crystal  system  functional  remark  magnitude of the vacuum-level step across the film [eV]
freestanding Hf₀.₅Zr₀.₅O₂ membrane with (001) faces and 2 cation layers, derived from the tetragonal P42/nmc polymorph  Miller indices referred to a 3.6 × 3.6 × 5.2 Å cell, alternating Hf and Zr planes, 2 H₂O adsorbed per 26 Å² cell on each surface  HSE06 on r2SCAN+rVV10 geometries  not checked against measurements; it may have no barrier to the lower form; sensitive to the arrangement of H; only metastable  0.53